First-principles data

HfTiV2Si4 [Pmmm]
functional: optB88-vdW
calculated band gap: 0.00 eV

In6TeSe2S3 [#8]
functional: PBE+D3(BJ)
calculated band gap: 0.40 eV

In2AlP2Sb [#44], under uniaxial strain of +2% in the [001] direction, other dimensions fixed
functional: r²SCAN
calculated band gap: 0.55 eV

copper silver selenide [#63], at 15 gigapascals
functional: HSE
calculated band gap: 0.00 eV

cubic perovskite potassium niobate, (001) biaxial strain, ε = +1.5%
functional: AM05
calculated band gap: 1.44 eV

MoPt2Si3 [#26], under uniaxial strain of -2.25% in the [001] direction, other dimensions fixed
functional: GGA-PBE
calculated band gap: 0.00 eV

Zn5S3Se2 [#160], (10-10) biaxial strain, ε = -1.5%
functional: GGA-PBE
calculated band gap: 1.54 eV

tin telluride, 2D form, uniaxially strained in-plane by -1.5%, normal to a shortest lattice vector
functional: HSE06@PBE
remark: doubtful: the k-points may have missed a band edge, or a crossing of bands
calculated band gap: 0.67 eV

hexagonal Ni2In [P63/mmc], at 6 GPa
functional: GGA-PBEsol
calculated band gap: 0.00 eV

PTeAsSe2, 2D form, uniaxially strained in-plane by +6%, normal to a shortest lattice vector
functional: PW91
remark: doubtful: so small a gap may close between the k-points
calculated band gap: 0.04 eV

LaYTi2O6 [#164]
functional: LDA
calculated band gap: 0.00 eV

TaNbSe5 [Pm]
functional: GGA-PBE
calculated band gap: 0.00 eV